At the rSCAN level, Rb2OsO2F4 (space group C2/m) (remark: doubtful: it includes the strain energy of another functional's geometry) shows an E_form of -2.21 eV atom⁻¹.
According to r2SCAN meta-GGA, Au5Cu6Zn intermetallic (space group Immm) has an a of 3.932 Å, a cell length b of 7.312 Å and a lattice constant c of 11.89 Å.
At the r2SCAN meta-GGA level, a (110) slab of rubidium rhodium hydride Rb3RhH6 (space group Fm-3m) (9.1 Å thin film) shows an ionization energy of 3.82 eV.
At the HSE06 hybrid DFT level, a neutral native strontium interstitial (Sr_i) in strontium lead fluoride SrPb2F6 (space group Immm) (cell size N_atoms = 36) shows a calculated widest DOS gap near the Fermi level E_F of 3.081 eV and a calculated energy separation between the highest filled and lowest empty states of 2.038 eV.
At the HISS level, a neutral nickel vacancy defect (Vac_Ni) in Zr4NiSn intermetallic (space group P4/mcc) (cell size N_atoms = 24) shows a mean density of states in a window of roughly ±0.4 eV centred on E_F of 0.806 states/eV per atom.
At the DFT (PBEsol) level, La substituting for Pu in PuIr2 (space group Fd-3m) (1 in 8) shows a mean density of states in a window of roughly ±0.4 eV centred on E_F of 1.980 states/eV per atom, a spin polarization P close to the Fermi level of 69.64 %, a net spin magnetic moment per cell of 33.4 Bohr magnetons and a largest atomic spin magnetic moment of 4.738 Bohr magnetons.
According to HSE06 hybrid DFT, neutral scandium on the aluminum site (Sc_Al) in LaScAl2 intermetallic (space group Fm-3m) (cell size N_atoms = 32) has a mean density of states in a window of roughly ±0.4 eV centred on E_F of 0.430 states/eV per atom.
At the DFT (PBEsol) level, Sn3SiO8 (space group Immm) shows a volumetric mass density of 6.397 g/cc, an average nearest-neighbor distance ⟨d_NN⟩ of 1.905 Å, an a of 6.168 Å, a cell length b of 6.558 Å, a lattice constant c of 6.574 Å and an average nearest-neighbor distance around Si (CN = 6) of 1.844 Å.
At the r2SCAN meta-GGA level, a neutral lead vacancy defect (Vac_Pb) in rock-salt lead telluride (cell size N_atoms = 32) (remark: doubtful: the moment doesn't fit the electron count, so bands are partly filled on this k-mesh) shows a net spin magnetic moment per cell of 0.977 Bohr magnetons and a largest atomic spin magnetic moment of 0.082 Bohr magnetons.
At the DFT (PBEsol) level, a (10-11) slab of Ta7Cr6 intermetallic (roughly 8 Å in thickness, outermost Cr sites occupied by Co) shows a mean density of states in a window of roughly ±0.2 eV centred on E_F of 1.294 states/eV per atom, a spin polarization P close to the Fermi level of -4.21 % and a largest atomic spin magnetic moment of 0.486 Bohr magnetons.
At the DFT (PBEsol) level, a neutral Se interstitial in CdZn7SeTe7 (space group P1) (32-atom cell) shows a calculated widest DOS gap near the Fermi level E_F of 0.655 eV and a calculated energy separation between the highest filled and lowest empty states of 0.655 eV.
According to optPBE-vdW, VPd2 intermetallic (space group C2/m) has a mean density of states in a window of roughly ±0.4 eV centred on E_F of 0.868 states/eV per atom.